Simulation summary

Within PBEsol ΔSCF on r2SCAN+rVV10 geometries, a C atom (bonded to H and 2 N; C-N 1.32 to 1.34 Å) of intact adsorbed 1,2,4-triazole on clean TiN(100) (surface concentration Γ = 0.86 nm⁻²) (remark: not checked against measurements; a charge-transfer final state, so the main line may lie higher) is found to have a core-level C 1s binding-energy shift (relative to C bonded to H and 2 N in gaseous triazole, 1.32 and 1.34 Å from its heavy neighbours, after adding the adsorbate-free surface's work function) of -3.16 eV.
Within HSE06 ΔSCF on r2SCAN+rVV10 geometries, a C atom (bonded to H, O and 2 C) of intact adsorbed AlMe2(OiPr) on amorphous SiO2 with 4.1 Si-CH3 per nm² (coverage 0.69 per nm²) (remark: not checked against measurements; one small patch, and a learned potential made the glass) is found to have a ΔBE(C 1s) vs. C bonded to H, O and 2 C in AlMe2(OiPr)(g) of -0.14 eV.
A C atom (bonded to 1 F at 1.39 Å and 3 C at 1.63 Å; bonded to the added F; 0.9 Å into the 4H-SiC from the interface at the Si face (0001) of 4H-SiC) at a C dangling bond (backed by three C, a C on a Si site of the top layer) with added F (charge 0; 0.2 Å into the 4H-SiC from the interface at the Si face (0001) of 4H-SiC) in a stack of SiO2 on the polar planes of SiC (4H polytype, model 4) was studied in r2SCAN ΔSCF on HSE06 geometries (remark: atoms' shifts narrowly missed their lab check; one small model of the interface), where its C 1s core-level shift (CLS) referenced to the same atom in the defect-free cell equals 2.11 eV.
A C atom (bonded to 2 C and S) of intact adsorbed PhSH on Mo(110) slab with a p(2×1) array of O adatoms in threefold-coordinated hollows (½ monolayer) (surface concentration Γ = 0.89 nm⁻²) was studied in PBEsol ΔSCF on r2SCAN+rVV10 geometries (remark: not checked against measurements), where its core-level C 1s binding-energy shift (relative to C bonded to 2 C and S in gaseous PhSH, after adding the adsorbate-free surface's work function) equals -0.97 eV.
A C atom (in C9H17HfN2; bonded to 3 H and N; one of 4 alike) of the adsorbed product of the step O-H* + HfCp(NMe2)3 → O-Hf(C5H5)(NMe2)2* + HNMe2 on hydroxylated (-111) surface of monoclinic HfO2 with 2.3 terminal and 2.3 bridging OH groups per nm² (surface concentration Γ = 0.76 nm⁻²) was studied in r2SCAN ΔSCF on r2SCAN+rVV10 geometries (remark: not checked against measurements; the product may have lower forms), where its C 1s CLS (reference: C bonded to 3 H and 1 N in CpHf(NMe2)3 gas) equals -0.52 eV, its C 1s XPS binding energy shift due to initial-state effects, relative to C attached to 3 H and N in HfCp(NMe2)3 precursor vapor equals 0.59 eV and its C 1s final-state shift with respect to C bonded to 3 H and N in the free HfCp(NMe2)3 molecule equals -1.11 eV.
A C atom (in C10H24N3W; bonded to 3 H and N; one of 2 alike) of the adsorbed product of the step N-H* + W(NtBu)2(NMe2)2 → N-W(NtBu)2(NMe2)* + HNMe2 on β-Si3N4(0001) with 6.0 NH2 and 6.0 NH per nm² (coverage 0.67 per nm²) was studied in r2SCAN ΔSCF on r2SCAN+rVV10 geometries (remark: not checked against measurements; the product may have lower forms), where its core-level C 1s binding-energy shift (relative to C bonded to 3 H and N in gaseous W(NtBu)2(NMe2)2) equals -0.99 eV, its initial-state part of the C 1s shift (relative to C bonded to 3 H and N in gaseous W(NtBu)2(NMe2)2) equals -0.18 eV and its final-state (screening) part of the C 1s shift (relative to C bonded to 3 H and N in gaseous W(NtBu)2(NMe2)2) equals -0.81 eV.
A C atom (bonded to H, N and C, and to Si of the surface; one of 2 alike) of intact adsorbed pyrrole on bare Si(100), with buckled dimers (p(2×2)) (coverage 0.85 per nm²) was studied in r2SCAN ΔSCF on r2SCAN+rVV10 geometries (remark: not checked against measurements), where its core-level C 1s binding-energy shift (relative to C bonded to H, N and C in gaseous pyrrole) equals -0.93 eV, its initial-state part of the C 1s shift (relative to C bonded to H, N and C in gaseous pyrrole) equals 1.48 eV and its final-state (screening) part of the C 1s shift (relative to C bonded to H, N and C in gaseous pyrrole) equals -2.41 eV.
Within PBEsol ΔSCF on r2SCAN+rVV10 geometries, a C atom (in C2H6Al; bonded to 3 H and Al; one of 2 alike) of the adsorbed product of the step O-H* + AlMe3 → O-AlMe2* + CH4 on amorphous InGaZnO4 with 6.9 OH per nm² (coverage 0.86 per nm²) (remark: not checked against measurements; one small patch, and a learned potential made the glass; the surface is metastable, as it has a lower form; the product may have lower forms) is found to have a C 1s core-level shift with respect to C bound to 3 H and Al in gaseous TMA of -1.67 eV.